First-principles data

Crystal  Space group  Case  lab value  Method  Remark  Result
GeS  P63mc  -  GeS (orthorhombic, Pnma): formation enthalpy -69 kJ/mol  WC  doubtful: it includes the strain energy of another functional's geometry  enthalpy of formation -0.11 eV atom⁻¹
HfN (hafnium nitride)  P6$_3$/mmc  -  -  PBE  doubtful  average electron speed at the Fermi level 6.645 10⁵ m/s
GaN (gallium nitride)  -  biaxially strained by +2.4% in the (11$\bar{2}$0) plane, cell otherwise fixed  -  PET-MAD-S 1.6+D3(BJ) (machine-learned potential)  -  strain energy E$_s$ 18.06 meV/atom; average in-plane stress (tensile positive) 10.16 GPa
SnBi$_2$Sb$_2$Te$_7$  P3m1  biaxially strained by +2.4% in the (0001) plane, cell otherwise fixed  -  rev-vdW-DF2  -  average nearest-neighbor distance 3.131 Å; minimum first-shell distance around Bi 3.110 Å; longest Bi bond length in the first coordination shell 3.307 Å
Tb3Ni8B6  Fmmm  -  -  PBE  -  volume 11.2 Å³ per atom
InGa$_5$P$_5$As  P3m1  ε_[0001] = -1%, uniaxial  -  BLYP  -  computed electronic band gap 0.81 eV
FeI$_3$O$_9$  P6$_3$  -  -  PBE  not the ground state  volume 15.7 Å³ per atom
MgCdS2  P3m1  -  -  PET-OMAD-S (machine-learned potential)  -  B$_0$ 57 GPa